- aqueous cleavage of the Si-N bond of Si(OPO(OH)2)(OH)2-NHSiH3 (a cluster model of nitride in phosphoric acid) by H3PO4, explicit solvation by 3 further H2O, 1 mol dm⁻³ etchant, by an associative mechanism: B3LYP-D4/C-PCM (remark: this method missed its lab check; ωB97M-V's Si-N barriers are far below those from measured etch rates) Gibbs free energy increase at 25 °C between the two points that define the ωB97M-V barrier 22.1 kJ/mol
- aqueous scission of the silicon–nitrogen bond in Si(NH2)3-N(CH3)2 (a molecular model for SiCN) by HF in the presence of H3O⁺, 1 M pre-complexed etchant, +3 explicit H2O, associative route: B3LYP-D4/C-PCM (remark: this method missed its lab check; probably overstates the barrier, as another protonated group would leave first; ωB97M-V's Si-N barriers are far below those from measured etch rates) Gibbs free energy increase at 25 °C between the two points that define the ωB97M-V barrier 31.6 kJ/mol
- aqueous oxidation of the Si-Si bond of Si(OSiH3)3-SiH3 (a cluster model of silicon under its native oxide) by peracetic acid, 3 additional explicit water molecules, 1 M etchant, stepwise oxidation: B3LYP-D4/C-PCM (remark: this method missed its lab check) Gibbs free energy increase at 25 °C between the two points that define the ωB97M-V barrier 73.8 kJ/mol
- H3PO4-promoted Si–N hydrolysis of the silicon nitride model cluster Si(NH2)2(OH)-N(SiH3)2 in water, explicit solvation by 3 further H2O, 1 mol dm⁻³ etchant, by an associative mechanism: B3LYP-D4/C-PCM (remark: this method missed its lab check; probably overstates the barrier, as another protonated group would leave first; ωB97M-V's Si-N barriers are far below those from measured etch rates) Gibbs free energy increase at 25 °C between the two points that define the ωB97M-V barrier 61.9 kJ/mol
- Si–Ge oxidation by ClO⁻(aq) in SiGe modeled as the SiH2(GeH3)-GeH3 cluster, 3 additional explicit water molecules, 1 M etchant, stepwise oxidation: B3LYP-D4/C-PCM (remark: this method missed its lab check; ωB97M-V's barriers for Ge and SiGe are far above those from measured etch rates) Gibbs free energy increase at 25 °C between the two points that define the ωB97M-V barrier 53.8 kJ/mol
- reaction of the OH⁻ ion with GeH(SiH3)2-H (a cluster model of SiGe) in water that breaks the Ge-H bond, explicit solvation by 3 extra waters, 1 molar etchant, direct channel, not via an adduct: B3LYP-D4/C-PCM (remark: this method missed its lab check; ωB97M-V's barriers for Ge and SiGe are far above those from measured etch rates) Gibbs free energy increase at 25 °C between the two points that define the ωB97M-V barrier 132.8 kJ/mol
- rupture of the Si–N linkage upon HF2⁻ attack on Si(OH)3–N(SiH3)2 (a molecular model of silicon nitride) in aqueous media, explicit solvation by 3 further H2O, 1 mol dm⁻³ etchant, by an associative mechanism: B3LYP-D4/C-PCM (remark: this method missed its lab check; ωB97M-V's Si-N barriers are far below those from measured etch rates) Gibbs free energy increase at 25 °C between the two points that define the ωB97M-V barrier 77.5 kJ/mol
- aqueous-phase Si-N cleavage by HF + HCl in Si(NH2)3-NHSiH3 (SiN cluster model), 1 M pre-complexed etchant, +3 explicit H2O, associative route: B3LYP-D4/C-PCM (remark: this method missed its lab check; probably overstates the barrier, as another protonated group would leave first; ωB97M-V's Si-N barriers are far below those from measured etch rates) Gibbs free energy increase at 25 °C between the two points that define the ωB97M-V barrier 58.0 kJ/mol
- cleavage of the Si–Si bond in the Si cluster model SiH2(OH)-SiH2F by aqueous OH⁻, explicit solvation by 3 further H2O, 1 mol dm⁻³ etchant, by an associative mechanism: B3LYP-D4/C-PCM (remark: this method missed its lab check) Gibbs free energy increase at 25 °C between the two points that define the ωB97M-V barrier 57.5 kJ/mol
- Si-N hydrolysis in Si(NH2)2F-NHSiH3 (SiN cluster model, aqueous, F⁻-assisted), explicit solvation by 3 further H2O, 1 mol dm⁻³ etchant, by an associative mechanism: B3LYP-D4/C-PCM (remark: this method missed its lab check; probably overstates the barrier, as another protonated group would leave first; ωB97M-V's Si-N barriers are far below those from measured etch rates) Gibbs free energy increase at 25 °C between the two points that define the ωB97M-V barrier 62.9 kJ/mol
- hydrolysis of the Si–N bond in the silicon nitride cluster model Si(NH2)F2-N(SiH3)2 by water in aqueous solution, neat H₂O, associative path, 3 added explicit H₂O: B3LYP-D4/C-PCM (remark: this method missed its lab check; probably overstates the barrier, as another protonated group would leave first; ωB97M-V's Si-N barriers are far below those from measured etch rates) Gibbs free energy increase at 25 °C between the two points that define the ωB97M-V barrier 58.3 kJ/mol
- the aqueous cleavage of the Si-O bond of Si(OH)2(O⁻)-OSiH3 (a cluster model of SiO2 in an alkali) by F⁻, 3 further explicit waters, etchant at 1 mol/L, associative path: B3LYP-D4/C-PCM (remark: this method missed its lab check; continuum solvation is poor at so high a charge) Gibbs free energy increase at 25 °C between the two points that define the ωB97M-V barrier 71.6 kJ/mol
- the aqueous cleavage of the Si-H bond of Si(SiH3)3-H (a cluster model of silicon) by water (helped by H3PO4), 3 further explicit waters, etchant at 1 mol/L, direct path with no adduct: B3LYP-D4/C-PCM (remark: this method missed its lab check) Gibbs free energy increase at 25 °C between the two points that define the ωB97M-V barrier 149.4 kJ/mol
- aqueous-phase oxidation of the Ge-H bond in the GeH(GeH3)2-H cluster model of Ge by the HO2⁻ anion, no further explicit waters, etchant at 1 mol/L, one-step oxidation: B3LYP-D4/C-PCM (remark: this method missed its lab check; B3LYP-D4 and ωB97M-V disagree, so the saddle may be misplaced; with so few waters the separated reactants lie too high, so the etchant seems too reactive; ωB97M-V's barriers for Ge and SiGe are far above those from measured etch rates) Gibbs free energy increase at 25 °C between the two points that define the ωB97M-V barrier 79.5 kJ/mol
- the aqueous cleavage of the Si-O bond of Si(OH)3-OSiH3 (a cluster model of SiO2) by acid hydrolysis with H3O⁺, 3 further explicit waters, etchant at 1 mol/L, associative path: B3LYP-D4/C-PCM (remark: this method missed its lab check; probably too high, as the hydronium must stay beside the bond) Gibbs free energy increase at 25 °C between the two points that define the ωB97M-V barrier 94.7 kJ/mol
- the aqueous cleavage of the Al-O bond of AlF2(H2O)-OAl(OH)2(H2O) (a cluster model of Al2O3) by HF, 3 further explicit waters, etchant at 1 mol/L, a path on which the metal first binds the new group: B3LYP-D4/C-PCM (remark: this method missed its lab check; the metal has fewer neighbors than in many solids, so may react far more easily than its film; the metal may hold too few waters; ωB97M-V's barriers on metals are below measured ones; forms with a further bridge, which can be much lower, were left out) Gibbs free energy increase at 25 °C between the two points that define the ωB97M-V barrier 40.9 kJ/mol
- the aqueous cleavage of the Si-N bond of Si(NHSiH3)(NH2)2-NH2 (a cluster model of silicon nitride) by H3PO4, 3 further explicit waters, etchant at 1 mol/L, associative path: B3LYP-D4/C-PCM (remark: this method missed its lab check; ωB97M-V's Si-N barriers are far below those from measured etch rates) Gibbs free energy increase at 25 °C between the two points that define the ωB97M-V barrier 38.0 kJ/mol
- hydrolytic splitting of the Ge–Ge bond of the Ge model cluster Ge(GeH3)(OH)2-GeH3 in water with the help of H3PO4, explicit solvation by 3 extra waters, 1 molar etchant, direct channel, not via an adduct: B3LYP-D4/C-PCM (remark: this method missed its lab check; ωB97M-V's barriers for Ge and SiGe are far above those from measured etch rates) Gibbs free energy increase at 25 °C between the two points that define the ωB97M-V barrier 141.6 kJ/mol
- the aqueous cleavage of the Si-N bond of Si(NH2)3-N(SiH3)2 (a cluster model of silicon nitride) by water, 3 further explicit waters, in pure water, associative path: B3LYP-D4/C-PCM (remark: this method missed its lab check; probably overstates the barrier, as another protonated group would leave first; ωB97M-V's Si-N barriers are far below those from measured etch rates) Gibbs free energy increase at 25 °C between the two points that define the ωB97M-V barrier 91.2 kJ/mol
- aqueous oxidation of the Ge-Ge bond of Ge(SiH3)2(OH)-GeH3 (a cluster model of SiGe) by HO2⁻, oxidation by a one-step mechanism, 1 mol dm⁻³ etchant, 3 explicit water molecules added: B3LYP-D4/C-PCM (remark: this method missed its lab check; ωB97M-V's barriers for Ge and SiGe are far above those from measured etch rates) Gibbs free energy increase at 25 °C between the two points that define the ωB97M-V barrier 70.7 kJ/mol
- aqueous cleavage of the Zn-O bond of Zn(OH)(H2O)2-OZn(OH)(H2O)2 (a cluster model of an oxide of In, Ga, Zn or Sn, such as IGZO or ITO) by acid hydrolysis with H3O⁺, hydrolysis reaction, 3 additional explicit waters, etchant concentration 1 mol/L: B3LYP-D4/C-PCM (remark: this method missed its lab check; a structure keeps a stray imaginary mode; the metal has fewer neighbors than in many solids, so may react far more easily than its film; the metal may hold too few waters; ωB97M-V's barriers on metals are below measured ones; forms with a further bridge, which can be much lower, were left out) Gibbs free energy increase at 25 °C between the two points that define the ωB97M-V barrier 32.5 kJ/mol
- Sn–O bond cleavage in Sn(OH)3-OSn(OH)3 (SnO2 cluster model) by HF2⁻ and NH4⁺ in aqueous solution, explicit solvation by 3 extra waters, 1 molar etchant in preassociated form, bond from metal to entering group formed first: B3LYP-D4/C-PCM (remark: this method missed its lab check; the metal has fewer neighbors than in many solids, so may react far more easily than its film; the metal may hold too few waters; ωB97M-V's barriers on metals are below measured ones; forms with a further bridge, which can be much lower, were left out) Gibbs free energy increase at 25 °C between the two points that define the ωB97M-V barrier 52.2 kJ/mol
- hydrolysis of the Si–N bond in the silicon nitride cluster model Si(OH)2F-NHSiH3 by water in aqueous solution, neat H₂O, associative path, 3 added explicit H₂O: B3LYP-D4/C-PCM (remark: this method missed its lab check; ωB97M-V's Si-N barriers are far below those from measured etch rates) Gibbs free energy increase at 25 °C between the two points that define the ωB97M-V barrier 59.5 kJ/mol
- aqueous cleavage of the Si-O bond of SiF3-OAs(OH)2 (a cluster model of arsenic-doped oxide) by F⁻, explicit solvation by 3 further H2O, 1 mol dm⁻³ etchant, by an associative mechanism: B3LYP-D4/C-PCM (remark: this method missed its lab check) Gibbs free energy increase at 25 °C between the two points that define the ωB97M-V barrier 35.4 kJ/mol